Calculated properties

| crystal | case | theory | remark | result |
|---|---|---|---|---|
| indium phosphide (InP) | cadmium–phosphorus defect pair (Cd_In–P_In), charge -1, atom: Cd with 4 P at 2.53 to 2.63 Å, part of the defect | HSE06 ΔSCF on r2SCAN geometries | such values missed their lab check, which had only other elements; one k-point can split like atoms by about 0.3 eV | core-level Cd 3d binding-energy shift (relative to Cd on In's site at charge -1) 0.18 eV |
| cadmium telluride (CdTe) | substitutional sodium impurity at the cadmium site (Na_Cd), charge -1, atom: Cd with 4 Te at 2.79 to 2.86 Å, 4.7 Å from the defect | PBEsol ΔSCF on r2SCAN geometries | such values missed their lab check, which had only other elements | core-level Cd 3d binding-energy shift (relative to the perfect crystal) -0.28 eV |
| gallium nitride (GaN) | aluminum–cadmium defect pair (Al_Ga–Cd_Ga), charge -1, atom: Cd with 4 N at 2.18 to 2.19 Å, part of the defect | r2SCAN ΔSCF | such values missed their lab check, which had only other elements | core-level Cd 3d binding-energy shift (relative to Cd on Ga's site at charge -1) 0.03 eV; initial-state part of the Cd 3d shift (relative to Cd on Ga's site at charge -1) 0.03 eV; final-state (screening) part of the Cd 3d shift (relative to Cd on Ga's site at charge -1) 0.00 eV |